* amorphous InGaZnO4 of low density (5.53 g/cm³), O atom (neighbours Ga at 1.88 Å (which has 4 O), Zn at 2.00 Å (4 O), In at 2.15 Å (6 O); 3.93 Å from the defect) at an O vacancy holding two H (charge 0; as two H on metals; the missing O was bonded to 1 Ga and 2 Zn; nearest metals Zn at 1.7 Å, Ga at 2.2 Å, Zn at 2.6 Å, Zn at 3.3 Å and Ga at 3.7 Å): DFT (r2SCAN) (remark: such values missed their lab check; a learned potential made the glass; includes a lasting rearrangement of the glass; the sign means little, as η is near 1) ¹⁷O C_Q 3.26 MHz, ηQ 0.87